DFT results

| Compound | Space group | System | Method | Remark | Result |
|---|---|---|---|---|---|
| intermetallic Al₃Li | Pm3̄m | one added atom of aluminum, kick-out configuration on an Li site | r²SCAN + defect scattering theory | not checked against measurements; less reliable, as a host atom has left its site | dρ_0/dc (c → 0) 4.26 μΩ cm per at.% |
| Cu2Al3 | P-3m1 | interstitial O next to a vacancy of Al, vacancy on the 2d Al site | PBEsol + defect scattering theory | not checked against measurements; only metastable, as the same atoms are lower as a pair | average residual resistivity per at.% over crystal directions, dilute limit 28.6 μΩ cm per at.% |
| intermetallic Al₃Hf | I4/mmm | one added atom of chlorine, on the Al sublattice, displacing the host Al, D0_22 type | RPBE + defect scattering theory | not checked against measurements; less reliable, as a host atom has left its site | average residual resistivity per at.% over crystal directions, dilute limit 31.1 μΩ cm per at.% |
| intermetallic Al₂Sc | Fd3̄m | nearest-neighbor Oᵢ–V_{Al} pair | RPBE + defect scattering theory | not checked against measurements | dρ_0/dc (c → 0) 35.3 μΩ cm per at.% |
| zirconium trialuminide (Al₃Zr) | Pm3̄m | nearest-neighbor Cᵢ–V_{Zr} pair | RPBE + defect scattering theory | not checked against measurements | dρ_0/dc (c → 0) 18.3 μΩ cm per at.% |
| copper (Cu) | Fm3̄m | nearest-neighbor Nᵢ–V_{Cu} pair | RPBE + defect scattering theory | - | dρ_0/dc (c → 0) 9.89 μΩ cm per at.% |
| gold (Au) | Fm3̄m | nearest-neighbor Hᵢ–V_{Au} pair | RPBE + defect scattering theory | - | dρ_0/dc (c → 0) 3.51 μΩ cm per at.% |
| intermetallic Al₈Mo₃ | C2/m | nearest-neighbor Nᵢ–V_{Al} pair, vacant Al 4i site, closest neighbor Al (2.68 Å), cell angle β = 101° | LAK + defect scattering theory | not checked against measurements; only the initial slope, as a whole at.% may add far less; may not be converged with the cell's size | average residual resistivity per at.% over crystal directions, dilute limit 4760 μΩ cm per at.% |